a shorted capacitor of polar (Pca21) Hf0.5Zr0.5O2 (001) between Mo(110) electrodes, 8 cation planes thick, ordered alloy, bcc Mo strained to fit the film, abrupt single-domain model, polarization counted from cubic fluorite, with 1/6 O removed for each outermost cation at its top interface, polarized away from the top interface by PBEsol on r2SCAN+rVV10 geometries (remark: not checked against measurements; includes any change in the interface's reconstruction) -> energy relative to the stoichiometric interface (O2 reference at 0 K, uncorrected) 4.22 eV per O removed
CH3CH2C on Al-terminated RuAl(100) by r2SCAN+rVV10//rev-vdW-DF2 (remark: the same calculation in rev-vdW-DF2 missed its lab check) -> energy of formation from CH4(g) and H2(g) 3.68 eV